Simulation summary

According to r²SCAN+rVV10 on rev-vdW-DF2 geometries, an ordered monolayer of the phosphonic acid C10H6F17O3P (R-PO(OH)2 → RPO3H* + H*, R = 1H,1H,2H,2H-perfluorodecyl, H* on a surface anion) on bare rutile GeO2(110) (remark: this kind of calculation missed its lab check; sensitive to the slab's thickness; at one density or more, a proton has passed between the heads, so the equation gives their average form; at one density or more, protons moved, so the layer isn't quite the equation's product) has a packing density with the lowest energy per molecule among 2.24, 2.8 and 3.74 of 2.24 molecules/nm².